First-principles data

crystal & system & functional & remark & log10 of the net rate per site in s⁻¹ at 150 °C, ignoring competing reactions & log10 of the net rate per site in s⁻¹ at 250 °C, ignoring competing reactions & log10 of the net rate per site in s⁻¹ at 350 °C, ignoring competing reactions \\
\hline
bare Cu(111) & reaction Hf(NMe2)4 → C8H23HfN4* + H* (by C-H scission; Hf(NMe2)4 = tetrakis(dimethylamido)hafnium) at a full inhibitor layer of 1,3-diisopropylimidazol-2-ylidene (bound by IiPr → IiPr*; 1.3 per nm²), 1.48 nm² cell, gas at 10 Pa & transition-state theory on rev-vdW-DF2//r2SCAN+rVV10 & not checked against measurements; assumes that the H is carried off; with estimated vibrations & -15.0 & -13.2 & -11.9 \\
clean Ru(0001) & reaction Ru(tmm)(CO)3 → C7H5O3Ru* + H* (by C-H scission; Ru(tmm)(CO)3 = tricarbonyl(trimethylenemethane)ruthenium) at a full inhibitor layer of CF3C2H4SH (bound by CF3C2H4SH → C3H4SF3* + ½ H2; 5.7 per nm²), 1.57 nm² cell, gas at 10 Pa & transition-state theory on optB88-vdW//r2SCAN+rVV10 & not checked against measurements; a surface atom is drawn up, over an unknown barrier; from a constrained structure, not a true saddle; the final products' energy is unknown; with estimated vibrations & -83.8 & -68.0 & -57.3 \\
a-HfO2 (6.7 OH/nm²) & reaction O-H* + ZnEt2 → O-ZnEt* + C2H6 (ZnEt2 = diethylzinc) at a full inhibitor layer of aniline (bound by aniline + OH* → C6H6N* + H2O; 4.2 per nm²), less one molecule per cell,, 1.19 nm² cell, gas at 10 Pa & transition-state theory on optB88-vdW//r2SCAN+rVV10 & not checked against measurements; one patch of a glass that a learned potential made; with estimated vibrations & 0.6 & 0.3 & 0.1 \\
distorted bare cubic TaN(100) surface & reaction Hf(NMe2)4 → Hf(NMe2)3* + NMe2* (Hf(NMe2)4 = tetrakis(dimethylamido)hafnium) at a full inhibitor layer of aniline (bound by aniline → C6H6N* + ½ H2; 3.9 per nm²), less one molecule per cell,, 1.54 nm² cell, gas at 10 Pa & transition-state theory on optB88-vdW//r2SCAN+rVV10 & not checked against measurements; a structure isn't fully relaxed; an upper limit; from a constrained structure, not a true saddle; its electronic state is in doubt; the final products' energy is unknown; the ideal slab's distortion is peculiar to this cell; the true top may be higher; with estimated vibrations & -31.4 & -26.7 & -23.5 \\